First-principles data

At the DFT-r2SCAN level, AcOsSi2 (P21/m, no. 11) shows a mean imaginary part of the interband dielectric function from 800 to 2500 nm of 20. At the r²SCAN+rVV10 level, LaAg2Cl5 (C2/c, no. 15) shows a mean atomic volume of 26.6 Å^3/atom. According to DFT-r2SCAN, YNi2Cu (R-3m, no. 166) has an unscreened Drude plasma frequency ħω_p of 4.77 eV, a lowest bare plasma energy over all polarisations of 3.68 eV, a lowest plasmon energy of 11.74 eV, a localized surface plasmon resonance quality factor −ε1/ε2 at 633 nm of 0.25, a solar absorptance αs (opaque) of 38 % and a visible light transmittance of a 10 nm film of 26 %. At the DFT-r2SCAN level, Sc2CoIn (P4/mmm) shows a mean net atomic charge of Sc from Bader analysis of 1.41 e, a mean net atomic charge of Co from Bader analysis of -1.63 e and a mean net atomic charge of In from Bader analysis of -1.18 e. At the r²SCAN+U+rVV10 level, Rb2CoI5 (I4mm) shows a magnetic moment per atom of 0.25 μ_B/atom. According to DFT-r2SCAN, Y2Pd15Ag2 (R-3m, no. 166) has a maximum ρλ over the transport axes of 13.7 ×10⁻¹⁶ Ω m². At the DFT-r2SCAN level, CaNiPt2 (R-3m, no. 166) (remark: metallic, and in good metals electrons carry most of the heat) shows a Pugh's ratio B/G of 2.18, a speed of longitudinal sound waves of 4.48 km s⁻¹, a transverse sound velocity of 2.39 km s⁻¹, a mean acoustic wave velocity of 2.67 km s⁻¹, a θ_Debye of 309 K and a minimum lattice thermal conductivity of 0.78 W/(m K). At the DFT-r2SCAN level, Ag9Ga2Sn (P4/mmm, no. 123) shows a shortest Ag–Ga bond length of 2.87 Å, a nearest-neighbour Ag–Ag distance of 2.88 Å and a shortest Ag–Sn bond length of 2.91 Å. According to r²SCAN+rVV10, Rb4RhAsCl12 (P4/mmm, no. 123) has a mean net atomic charge of Rb from Bader analysis of 0.87 e, a mean net atomic charge of Rh from Bader analysis of 1.07 e, a mean net atomic charge of As from Bader analysis of 1.70 e and a mean net atomic charge of Cl from Bader analysis of -0.52 e. At the DFT-r2SCAN level, LaMn2Ir3 (P6/mmm, no. 191) shows a rigidity modulus of 78.5 GPa, a modulus of elasticity of 204 GPa, a Poisson coefficient of 0.30, a density of 13.1 g/cm³, a bulk modulus under hydrostatic loading of 168 GPa and a universal anisotropy index A^U of 0.02. At the DFT-r2SCAN level, fct CoPt shows a mean imaginary part of the interband dielectric function from 800 to 2500 nm of 33. According to r²SCAN+rVV10, C12H38CuN16O12 (P-1, no. 2) has an enthalpy of formation of -0.31 eV atom⁻¹. According to DFT-r2SCAN, Sc8BiSb5 (I-4, no. 82) has a shortest Sc–Sb bond length of 2.95 Å and a shortest Sc–Bi bond length of 3.01 Å. At the r²SCAN+U level, Sr2MnNbO6 (I4/mmm, no. 139) shows a theoretical direct band gap of 1.15 eV. According to DFT-r2SCAN, Ti8TaNb2 (C2/m) has an enthalpy of formation of 0.08 eV atom⁻¹. At the DFT-r2SCAN level, Ti4Pd3Cu4 (Immm, no. 71) shows a PDOS(EF) of titanium 3d orbitals per eV per atom of Ti of 1.15, a PDOS(EF) of palladium 4d orbitals per eV per atom of Pd of 0.24 and a PDOS(EF) of copper 3d orbitals per eV per atom of Cu of 0.080.